When YMgReN₄ in P4₁22 is calculated with HSEsol, the cell volume per atom is 12.4 Å³ per atom.

When WOS in R3m is calculated with r²SCAN+D4, the cell volume per atom is 14.4 Å³ per atom.

When V₅Mo₂O₁₉ in Pm is calculated with r²SCAN+U, the formation energy from the elements is -2.01 eV/atom.

When Ac₃BiS₃ in Cc is calculated with r²SCAN+rVV10, the rigidity modulus is 27 GPa and the Young's modulus of elasticity is 71 GPa.

We ran HSE06 on Sr₃W₂O₉ in C2/c and found that its net spin moment is 0.00 Bohr magnetons per atom.

When LiMoSe₂ in P1̄ is calculated with r²SCAN+rVV10, the cell volume per atom is 17.6 Å³ per atom.

We ran PBEsol on Ti₂NbN₄(010) surface in Cmmm and found that its work function φ is 4.25 eV.

When MgBeAl₃BO₈ in Pmn2₁ is calculated with HSE06, the theoretical smallest direct band-gap energy E_g,dir is 8.29 eV.